First-principles data

Q: What does PBEsol give for Ta_1 on Pd(111)?
A: The shortest distance to an Pd atom at the transition state of the lowest-barrier hop is 2.28 Å, the adatom height at the transition state of the easiest hop, relative to the clean surface's outermost atom is 1.54 Å, the q_Bader(TS), lowest-barrier hop is 1.19 e and the magnitude of the Hirshfeld atomic spin population N↑ − N↓ of the adatom at the easiest hop's saddle point is 0.00 Bohr magnetons.